{"compound": "NbSeSCl2", "space_group": "C2/m", "method": "r²SCAN+rVV10", "rigidity modulus [GPa]": 17, "elastic modulus (E) [GPa]": 44}
{"compound": "magnesium tungsten oxide (Mg4W2O9)", "space_group": "C2/c", "method": "r²SCAN+U", "computed Kane energy at the minimum direct band gap [eV]": 0.00, "computed offset of the absorption edge above Eg [eV]": 0.33, "Δn(589 nm)": 0.183, "refractive index at 589 nm": 2.11}
{"compound": "tantalum iron phosphide (TaFeP)", "space_group": "Pnma", "method": "r²SCAN+rVV10", "mass per unit volume [g/cm^3]": 12.01, "energy above the lowest-energy combination of other phases [meV/atom]": -65, "cohesion energy [eV atom⁻¹]": 6.34, "density of states at the Fermi energy [per eV per atom]": 0.23}
{"compound": "zinc selenide (ZnSe2)", "space_group": "P-42_1m", "method": "r²SCAN+rVV10", "magnetization M [μ_B/atom]": 0.00}
{"compound": "MgCdTeS", "space_group": "P3m1", "method": "strained cells' stresses (r²SCAN+rVV10)", "longitudinal (P-wave) modulus fed into AMSET [GPa]": 68}
{"compound": "lanthanum nickel zinc germanide (La2Ni4ZnGe3)", "space_group": "P-4m2", "method": "r²SCAN", "formation energy from the elements [eV atom⁻¹]": -0.64}
{"compound": "potassium mercury arsenide (K4HgAs2)", "space_group": "R-3m", "method": "HSE06+D3", "formation energy from the elements [eV atom⁻¹]": -0.50}
{"compound": "Ca2VO3", "space_group": "C2/m", "system": "temperature: 300, mass of: V, mass: 10.0", "method": "Boltzmann equation in r²SCAN+U, with V's mass set to 10", "average phonon linewidth-to-frequency ratio at 300 K from the r2SCAN+U Boltzmann transport equation with the mass of one element modified [%]": 0.79, "4ph share of the total scattering rate of heat-carrying phonons at 300 K (r2SCAN+U phonon BTE, mass substitution on one element) [%]": 4.5, "phonon mean free path at 50% cumulative lattice thermal conductivity at 300 K (BTE, r2SCAN+U, one element's mass changed) [nm]": 74.3}
{"compound": "cesium protactinium oxide (CsPaO3)", "space_group": "Pm-3m", "method": "a photodiode's simulation (drift-diffusion, with HSE06's gap and AMSET on r²SCAN's bands)", "photodiode 3 dB bandwidth [GHz]": 0.69, "bandwidth-efficiency product [GHz]": 0.12, "saturation photocurrent density [A/cm²]": 517.2, "quantum efficiency under 266 nm illumination [%]": 18}
{"compound": "MgAl2O4 spinel", "system": "temperature: 300, mass of: Mg, mass: 112.4", "method": "Boltzmann equation in r²SCAN, with Mg's mass set to 112.4", "average lattice thermal conductivity at 300 K (BTE, r2SCAN) with the atomic mass of one element changed [W/(m K)]": 26.86, "phonon thermal conductivity κph in the highest-κ direction at 300 K, from the Boltzmann equation with r2SCAN and a modified mass for one element [W/(m K)]": 26.86, "minimum over directions of the lattice thermal conductivity κl at 300 K from r2SCAN Boltzmann transport with mass substitution on one element [W/(m K)]": 26.86, "r2SCAN-BTE phonon thermal conductivity anisotropy factor (highest/lowest direction) at 300 K after changing the atomic mass of one element": 1.00, "isotopically pure average lattice thermal conductivity at 300 K (r2SCAN, BTE, one element's mass changed) [W/(m K)]": 28.78, "average phonon linewidth-to-frequency ratio at 300 K from the r2SCAN Boltzmann transport equation with the mass of one element modified [%]": 0.90}
{"compound": "barium lanthanum oxide (BaLa2O2)", "space_group": "I4/mmm", "system": "gap: HSE06, wavelength: 365, period: 100, width: 30, height: 150", "method": "Meep, on PBEsol", "wire-grid polarizer extinction ratio at 365 nm [dB]": 3.4, "wire-grid transmittance T at λ = 365 nm [%]": 60}
{"compound": "Hf3Sn intermetallic", "space_group": "I4/mmm", "method": "a learned potential, harmonic, on a structure that the potential relaxed and DFT didn't", "lowest zone-center optical phonon frequency (MLIP, imaginary shown as negative) [cm^-1]": 104, "maximum phonon frequency at Γ from a machine-learned interatomic potential (no NAC) [cm^-1]": 167, "lowest vibrational wavenumber among modes that double the unit cell (machine-learned force field, negative when imaginary) [cm^-1]": 65, "wavenumber of the largest imaginary mode from a machine-learned force field (written as negative, 0 if absent) [cm^-1]": 0, "phonon ω_max (MLIP) [cm^-1]": 170, "⟨ωph⟩ (ML potential) [cm^-1]": 114}